formula, theory, remark, energy of reaction with all species adsorbed separately [eV]
elementary step CHCCHC* + * → CCHCC* + H* on Ru(10-15), optB88-vdW//rev-vdW-DF2, not checked against measurements, 0.00